{"formula": "Li2UAt6", "sg": "P-31m, No. 162", "xc": "r²SCAN+rVV10 shifted to the HSE06 gap", "ordinary refractive index at 589 nm": 2.39, "c-axis refractive index at 589 nm": 2.36}
{"formula": "Sc3Ru3AlGe2", "sg": "P-62m, No. 189", "xc": "DFT (r2SCAN)", "reflectance trough wavelength [nm]": 510, "reflectance at the dip [%]": 47}
{"formula": "Cs3RbK2Cl6", "sg": "C2/m, No. 12", "xc": "r²SCAN+rVV10", "Vzz at the Rb nucleus [×10²¹ V/m²]": 2.24, "Rb-site field-gradient asymmetry parameter": 0.12, "Rb NQCC (absolute value) [MHz]": 7.23, "highest ν_NQR(Rb) [MHz]": 3.62, "Vzz at the K nucleus [×10²¹ V/m²]": 0.53, "K-site field-gradient asymmetry parameter": 0.12}
{"formula": "Al2SeSCl2", "sg": "Cm", "xc": "r²SCAN + SOC", "hole-band spin splitting [meV]": 51, "SOC-induced conduction-band spin splitting [meV]": 0.00}